Computed values

* m-Hf₀.₅Zr₀.₅O₂ (space group P21/c) with substitutional La at 6.25% of cation sites and F at 3.12% of anion sites, fully relaxed, single Hf₁₅Zr₁₅La₂O₆₂F₂ SQS: GGA-PBEsol (remark: not checked against measurements) average high-frequency dielectric constant ε_∞ 5.03
* amorphous multicomponent oxide with In, Ga and Zn cations in a mole ratio of 2:1:1, O atom (bonded to 1 In and 2 Ga; 2.64 Å from the defect) at interstitial H (charge -1; as a hydroxyl; nearest metals Ga at 2.5 Å, Ga at 2.6 Å, In at 2.7 Å, In at 2.7 Å and In at 2.8 Å): HSE06 on r2SCAN geometries (remark: such values missed their lab check; a learned potential made the glass; metals trap two of the electrons, and in HSE06 such forms are almost never as stable as charge +1; includes a lasting rearrangement of the glass) ¹⁷O quadrupole coupling C_Q (eQV_zz/h) 4.83 MHz
* gaseous ZnMe2(PMe3)⁺, doublet, cation of: dimethyl(trimethylphosphine)zinc: ωB97X-D3(BJ) max. Hirshfeld spin population per Me ligand 0.76, Hirshfeld spin population of coordinated trimethylphosphine 0.03
* isolated Al⁰–Cr⁰ atom pair, lowest-energy electronic state found: scalar-relativistic r2SCAN highest occupied one-electron energy level at an internuclear separation of 1 Å -3.37 eV, highest occupied one-electron energy level at an internuclear separation of 1.1 Å -3.46 eV, highest occupied one-electron energy level at an internuclear separation of 1.2 Å -3.63 eV, highest occupied one-electron energy level at an internuclear separation of 1.3 Å -3.93 eV, highest occupied one-electron energy level at an internuclear separation of 1.4 Å -3.76 eV, highest occupied one-electron energy level at an internuclear separation of 1.5 Å -3.64 eV
* reaction of Si(OH)(NH₂)₂(NHSiH₃) with H₂SO₄ in aqueous solution to form SiH₃(NH₂) and Si(OH)(NH₂)₂(OS(O)₂(OH)), 1 mol dm⁻³ in pure water, undissociated forms, no explicit solvent: DLPNO-CCSD(T)/CBS//B3LYP-D4 plus ωB97M-V/SMD solvation (remark: checked against only a few measurements) Gibbs free energy change for the reaction at 25 °C -101.6 kJ/mol
* TS for the gas-phase reaction of MoOF₄ with Si(NH₂)(OSiH₃)₃ to give MoO(NH₂)F₃ and SiF(OSiH₃)₃, singlet path; second reactant: a molecular model of an amino group on oxide; surface modeled: silicon oxynitride: ωB97X-D3(BJ) length of the breaking Mo–F bond 2.19 Å, Mo–F Mayer BO (bond being broken) 0.31, length of the breaking Si–N bond 1.93 Å, Si–N Mayer BO (bond being broken) 0.76, Mo···N separation in the nascent bond 2.10 Å, MBO of the forming Mo–N bond 0.76
* fluorine substituted on the oxygen site at the 180° domain wall on (010) in ferroelectric Pca2_1 HfO₂, tetragonal mode in antiphase across the wall, in-register polar layers (Pbca-like), +1 charge state, defect position (0.25, 0.25, 0.25) in nonpolar parent cell units, O site of coordination number 4, one defect every 53 Å² of wall, wall motion via oxygen crossing the cation layer: LDA on r2SCAN+rVV10 geometries (remark: not checked against measurements) clean-wall barrier for an equal wall area 0.840 eV
* gaseous PdCl2, name: palladium dichloride: ωB97M-V//ωB97X-D3(BJ) spin multiplicity of the ground state 3